Calculations on the calcium–nitrogen complex (CaZr–NO) in baddeleyite (zirconium dioxide) (charge +2, spin 1/2, on the O site with 3 Zr at a mean 2.09 Å, about C1 symmetry) with PBEsol on HSE06 geometries yield a net spin on all the Ca atoms of 0.00 electrons, a net spin on all the N atoms of 0.58 electrons, a net spin on all the O atoms of 0.38 electrons and a net spin on all the Zr atoms of 0.04 electrons.